When MnPt3 in P4/mmm (+2.4% biaxial strain in the (001) plane, other dimensions held) is calculated with DFT-PBEsol, the density of states within about 0.4 eV of the Fermi level is 0.949 states/eV per atom, the largest spin moment on one atom is 3.421 μB and the mean in-plane stress, positive in tension is 11.29 GPa. In experiments on unstrained MnPt3 (Cu3Au type, Pm-3m), the ordered moment is 3.6 μB (for Mn, 77 K, neutron diffraction and magnetization).